First-principles data

0.25 ML O(hcp)/Ru(0001)-(2×2), surface Ru atom (bonded to H and 9 Ru; 1.2 Å below the adsorbate-free surface's top heavy atom) beside intact adsorbed SiH2(NHtBu)2, surface concentration Γ = 0.57 nm⁻²; r2SCAN ΔSCF on r2SCAN+rVV10 geometries (remark: its lab check passed, but had no case like this; at best metastable, as a reacted form is lower); Ru 3d5/2 core-level binding energy relative to EF (calibrated against one experimental peak): 279.59 eV; Ru 3d5/2 BE shift from the substrate signal: -0.40 eV; initial-state contribution to the Ru 3d5/2 core-level shift relative to the substrate peak: -0.41 eV; screening component of the substrate-referenced ruthenium 3d5/2 binding-energy shift: 0.01 eV